According to HSE06-D3(BJ)//r2SCAN+rVV10 with a ωB97M-V cluster correction, the reaction Si-O-H* + SiCl4 → Si-O-SiCl3* + HCl (next cycle's ligand exchange; following O-H* + SiCl4 → O-SiCl3* + HCl and then O-SiCl3* + H2O → O-SiCl2(OH)* + HCl and then O-SiCl2(OH)* + H2O → O-SiCl(OH)2* + HCl and then O-SiCl(OH)2* + H2O → O-Si(OH)3* + HCl; the grafted Si is bonded to one O of the surface) on low-cristobalite SiO₂(101) carrying 4.9 single (Q³) SiOH groups per 100 Å² (1.63 nm² cell) (remark: r2SCAN+rVV10 missed its lab check on barriers; a higher saddle may lie on the way) has a barrier height ΔE‡ referenced to the adsorbed reactant state of 0.97 eV, a saddle-point energy relative to the reactant asymptote of 0.46 eV, a reverse energy barrier from the product state before desorption of 1.09 eV and a largest energy rise from any state to any later state along the reaction coordinate, including product desorption of 0.97 eV.